First-principles data

We ran r2SCAN+rVV10 on HCOOH adsorbed on α-cristobalite SiO2(101) with 4.9 F per nm² (coverage 0.61 per nm², intact) and found that its smallest H-acceptor separation among adsorbate-donated O-H···F hydrogen bonds is 1.99 Å, its largest C-O bond length change upon adsorption is -0.012 Å, its largest O-H bond length change upon adsorption is 0.003 Å and its largest C-H bond length change upon adsorption is -0.001 Å.